Compound  Case  Functional  Remark  Result
aqueous hydrolysis of the Si-O bond of Si(NH2)2(OH)-OSiH3 (SiON cluster model) assisted by H3PO4  3 further explicit waters, etchant at 1 mol/L, associative path  PBE0-D3(BJ)/SMD//B3LYP-D4  this method missed its lab check  Gibbs energy of the eighth intermediate relative to the separated reactants (adduct, 25 °C) -18.6 kJ/mol; Gibbs energy of the ninth transition state relative to the separated reactants (Si-O breaks, 25 °C) -5.6 kJ/mol; Gibbs energy of the product complex relative to the separated reactants (25 °C) -54.5 kJ/mol
H3PO4-assisted Si-N hydrolysis step in aqueous etching of SiCN (modeled by the Si(NH2)3-N(CH3)SiH3 cluster)  3 further explicit waters, etchant at 1 mol/L, associative path  ωB97M-V/C-PCM//B3LYP-D4  this method missed its lab check  Gibbs energy of the eighth intermediate relative to the separated reactants (adduct, 25 °C) -15.7 kJ/mol; Gibbs energy of the product complex relative to the separated reactants (25 °C) -66.1 kJ/mol